reaction IrHCl2(g) + e⁻ → IrHCl⁻(g) + Cl(g) / PBE0-D3(BJ)//ωB97X-D3(BJ) (remark: not checked against measurements) / thermochemical threshold energy at 0 K: 1.26 eV
the gas-phase ion-pair formation e⁻ + AlCl2(AsH3) → AlCl(AsH3)⁺ + Cl⁻ + e⁻ / CCSD(T)//ωB97X-D3(BJ) (remark: not checked against measurements) / thermochemical threshold energy at 0 K: 7.49 eV
gas-phase electron-impact dissociative ionization e + InH(OH)2 → In(OH)2⁺ + H + 2e / CCSD(T)//ωB97X-D3(BJ) (remark: not checked against measurements) / thermochemical threshold energy at 0 K: 10.64 eV
gas-phase dissociative ionization e⁻ + AsH2(SiMe3) → AsH(SiMe3) + H⁺ + 2 e⁻ / B2GP-PLYP-D3(BJ)//ωB97X-D3(BJ) (remark: not checked against measurements) / thermochemical threshold energy at 0 K: 16.61 eV
gas-phase dissociative ionization e⁻ + WO2(NMe2) → WO2 + NMe2⁺ + 2 e⁻ / r2SCAN-D4//ωB97X-D3(BJ) (remark: not checked against measurements; a ground state's spin is unsure; the ion is taken intact, though it has a lower isomer) / thermochemical threshold energy at 0 K: 12.87 eV
gas-phase electron-impact dissociative ionization e + TeOCl → TeCl⁺ + O + 2e / B2GP-PLYP-D3(BJ)//ωB97X-D3(BJ) (remark: not checked against measurements) / thermochemical threshold energy at 0 K: 12.36 eV
gas-phase dissociative electron attachment e⁻ + SnH(vinyl) → Sn(vinyl)⁻ + H / CCSD(T)//ωB97X-D3(BJ) (remark: not checked against measurements) / thermochemical threshold energy at 0 K: 1.53 eV
gas-phase dissociative electron attachment e⁻ + TiMeF2 → TiMeF + F⁻ / CCSD(T)//ωB97X-D3(BJ) (remark: not checked against measurements) / thermochemical threshold energy at 0 K: 3.26 eV
gas-phase dissociative ionization e⁻ + SiMe2(NHMe) → SiMe(NHMe)⁺ + CH3 + 2 e⁻ / B2GP-PLYP-D3(BJ)//ωB97X-D3(BJ) (remark: not checked against measurements) / thermochemical threshold energy at 0 K: 9.63 eV
the gas-phase ion-pair formation e⁻ + BEt3 → BEt2⁺ + C2H5⁻ + e⁻ / B2GP-PLYP-D3(BJ)//ωB97X-D3(BJ) (remark: not checked against measurements) / thermochemical threshold energy at 0 K: 10.33 eV
electron-impact ion-pair formation from gas-phase Ru(CO)4(OH2) producing Ru(CO)4⁻ and H2O⁺ / ωB97M-V//ωB97X-D3(BJ) (remark: not checked against measurements; far from the other functionals) / thermochemical threshold energy at 0 K: 11.10 eV
gas-phase dissociative ionization e⁻ + InMe2(SiMe3) → InMe(SiMe3) + CH3⁺ + 2 e⁻ / PBE0-D3(BJ)//ωB97X-D3(BJ) (remark: not checked against measurements) / thermochemical threshold energy at 0 K: 12.54 eV